First-principles data

With r²SCAN+rVV10, we obtain for Ge3S4Te2 [P3m1] (on the lattice of Sn3S4Te2) (remark: doubtful: two programs disagree under rVV10) a mean distance from the Ge site to its 6 nearest neighbours of 2.635 Å.
Calculations on Ge4SSe2Te [C2/m] with DFT-r2SCAN yield a mean distance from the Ge site to its 6 nearest neighbours of 2.833 Å.
With DFT-HSE06, we obtain for Pb4Ge2S3Se3 [C2/m] a mean distance from the Ge site to its 6 nearest neighbours of 2.867 Å.
Calculations on Cs2Ge2BrCl5 [Cm] with DFT-r2SCAN yield a mean distance from the Ge site to its 6 nearest neighbours of 2.794 Å.
Calculations on Ge4S3Te [C2/m] with DFT-r2SCAN yield a mean distance from the Ge site to its 6 nearest neighbours of 2.789 Å.
With DFT-HSE06, we obtain for MgGe4Se5 [C2/m] a mean distance from the Ge site to its 6 nearest neighbours of 2.817 Å.
With r²SCAN+D3(BJ), we obtain for Ge2SSe3 [Pm] a mean distance from the Ge site to its 6 nearest neighbours of 2.516 Å.
With DFT-r2SCAN, we obtain for YAgGe2S4 [P2/m] a mean distance from the Ge site to its 6 nearest neighbours of 2.725 Å.